First-principles data

Formula & Symmetry & System & Functional & Remark & Result \\
\hline
m-HfO$_{2}$(001), clean surface & - & etch step Br2(g) → Br (on 1 Hf and 1 O) + Br (on 2 Hf), with the surface's Hf-O formed, and Hf-O parted (Br2 breaking its Br-Br bond), 1.06 nm² surface cell & RPBE//r2SCAN+rVV10 & not checked against measurements; a higher saddle may lie on the way; the saddle covers only a later part of the step; the saddle covers only part of the step; the surface is metastable, as it has a lower form & reverse barrier 0.20 eV \\
silver interstitial in amorphous GeSe$_{2}$ & - & ensemble mean over amorphous models, lowest-energy site in each & r2SCAN+rVV10 on r2SCAN geometries & not checked against measurements; a learned potential made the glass; the guest binds to a flaw of the glass in some cells; a charge between them is left out, as it didn't stay on the guest & transition level above valence band (+1/-1) 0.46 eV \\
6-atom Zn cluster on TiN(111) capped by 1 ML NH occupying the N sites of the following layer & - & without surface reaction & RPBE & the same calculation in r2SCAN+rVV10 missed its lab check; an idealized termination & energy of the heaped or upright form less the flat-lying form -0.22 eV \\
ML MoS$_{2}$:O (O in place of S, 2.9 per nm²) & - & recoil ejection of MoO2 from the surface, single trajectory, E$_{recoil}$ = 19.18 eV, MoO$_{2}$ with its bridging ligands kicked collectively along the outward normal, 4 Mo–S + 4 O–Mo bonds to the surface, Mo depth 1.66 Å below the top atom, cell area 1.40 nm², 0 K & r2SCAN molecular dynamics & - & greatest force pulling the MoO2 back 13.8 eV/Å; rise of the MoO2 at the greatest force 0.680 Å; angle of its flight from the normal (as the MoO2 comes clear) 48 degrees; kinetic energy of its lateral motion (as the MoO2 comes clear) 0.37 eV; kinetic energy of its rotation and vibration (as the MoO2 comes clear) 2.46 eV; kinetic energy of the slab (as the MoO2 comes clear) 2.74 eV \\
Mo & Im-3m & Si-N pair (Si on Mo's site and interstitial N), 108-site supercell, 3.53 Å apart, sharing 2 host neighbours, N beside 6 Mo & PBEsol on rescaled r2SCAN geometries & not checked against measurements; the interaction reaches far, so further shells and periodic images may matter & binding energy (positive if they attract) 0.110 eV \\
substitutional Cl on an Si site at the coincidence interface between tetragonal MoSi$_{2}$(110) and Ru(0001) & - & Si-site substitution (most open site), one solute atom every 1.24 nm², 7:19 lattice match of surface cells, rotated 4.2°, Ru under 1.6% and 1.3% strain & r2SCAN & not checked against measurements; an idealized interface, with no sites tried inside the Ru & segregation energy from a substitutional site in bulk MoSi2 (negative if bound) -0.87 eV \\
hexagonal La2O3 & P-3m1 & Al on La's site next to F on O's site, charge 0, spin 1/2, on the O site with 6 La at a mean 2.73 Å, about C1 symmetry, nucleus: O with 4 La at 2.33 to 2.39 Å, 2.39 Å from the atom with the most spin & HSE06 & the cell is far too small for this state & isotropic ¹⁷O hyperfine coupling a -2.04 MHz; axial ¹⁷O hyperfine coupling b (A∥ = a + 2b) -3.94 MHz; quadrupole coupling eQVzz/h of ¹⁷O 0.88 MHz; field-gradient asymmetry η 0.59; net spin on the atom (in its Voronoi cell) 0.074 electrons; net p spin on the atom (in its PAW sphere) 0.015 electrons \\
an O vacancy holding one H in amorphous In-Sn-Zn oxide (In:Sn:Zn = 4:1:1) & - & - & HSE06 & a learned potential made the glass; not checked against measurements; the RPA puts such levels lower in energy; some of its traps are shallow in r2SCAN, and may ionise in a larger cell; leaves out sites that trap nothing; at some sites another trap is over 1 eV lower & standard deviation over sites of the transition level (+1/-1) 0.34 eV; standard deviation over sites of the transition level (+1/-1, after any downhill hop at each charge) 0.33 eV \\
protolysis WO₂Cl₂ + (CH₃)₂NNH₂ → WO₂(CH₃N(CH₃)NH)Cl + HCl (gas phase) & - & - & PBE0-D3(BJ)//ωB97X-D3(BJ) & the same calculation in ωB97M-V missed its lab check on activation energies & activation enthalpy at 298 K (from separated reactants, singlet path) 1.1 kJ/mol \\
wurtzite GaN & P63mc & B on Ga's site next to interstitial N, charge +1, Cs symmetry, local vibrational mode: the highest of 8, mainly a stretch of N-N & PBEsol at r2SCAN's lattice & - & harmonic wavenumber 1460 cm-1 \\
polar o-ZrO$_{2}$ with 6.25% of the cations replaced by Ho and 1.56% of the O sites left vacant as compensation & - & cell and ions relaxed to zero stress, single Zr$_{30}$Ho$_{2}$O$_{63}$ SQS cell, single-domain state, 1 along the long axis, 3 along P measured from the fluorite phase & PBEsol & not checked against measurements & elastic constant C11 347 GPa; elastic constant C22 362 GPa; elastic constant C33 357 GPa; elastic constant C23 124 GPa; elastic constant C13 113 GPa; elastic constant C12 143 GPa \\
amorphous phase of In-Ga-Zn-O with 2:1:1 cation stoichiometry & - & O atom (bonded to 1 In, 1 Ga and 1 Zn; to 2 In, 1 Ga and 1 Zn without the defect; 2.52 Å from the defect) at an O vacancy with one H 2.9 Å away (charge -1; as H on metal; the missing O was bonded to 2 In, 1 Ga and 1 Zn; the metals nearest to the vacant site are Ga at 1.6 Å, In at 1.9 Å, Zn at 2.3 Å, In at 2.3 Å and Zn at 3.0 Å) & r2SCAN & such values missed their lab check; a learned potential made the glass; it may ionize in a larger cell; metals trap two of the electrons, and in HSE06 such forms are almost never as stable as charge +1 & quadrupole coupling C_Q of ¹⁷O 5.79 MHz; field-gradient asymmetry η 0.46 \\